DFT results

r²SCAN predicts that CuHoAs₂ (P4/nmm) has an average partial charge on holmium by Bader partitioning of 1.68 e, an average partial charge on copper by Bader partitioning of 0.11 e and an average partial charge on arsenic by Bader partitioning of -0.89 e.
r²SCAN predicts that InPdTe (F4̄3m) has an average Bader volume of Pd of 20.1 Å³, an average Bader volume of In of 21.4 Å³ and an average Bader volume of Te of 30.4 Å³.
r2SCAN+rVV10 gives C16H15NO (P1) an elastic stiffness constant C11 of 11.3 GPa, an elastic stiffness constant C12 of 7.4 GPa, an elastic stiffness constant C13 of 11.4 GPa, an elastic stiffness constant C22 of 28.4 GPa, an elastic stiffness constant C23 of 5.1 GPa and an elastic stiffness constant C33 of 20.2 GPa.
r²SCAN predicts that SrBi6V4O20 (P-1) has a n(Bi 6s) per atom summed over filled states of 1.8, an occupied Bi 6s band center relative to the valence band maximum of -7.91 eV, a n(Bi 6p) per atom summed over filled states of 1.3, an occupied Bi 6p band center relative to the valence band maximum of -3.54 eV, a n(V 3d) per atom summed over filled states of 3.0 and an occupied V 3d band center relative to the valence band maximum of -3.33 eV.